Calculated properties

Se4 Sn1 Ti1, isolated sheet, biaxial in-plane strain ε = +1.5%
functional: r²SCAN
remark: without LO-TO splitting
highest-frequency Γ mode without LO–TO splitting: 265 1/cm

Mg3 Se1 Te2 (P-3m1)
functional: r²SCAN
m_h* (harmonic average over directions): 0.372 mₑ

Sc2InN3 (Immm), -3% uniaxial strain along [010]
functional: LDA
electron band mass: 0.41 mₑ

Hg1 Li2 Sn1 (F-43m)
functional: GGA-PBE
calculated E_gap: 0.00 eV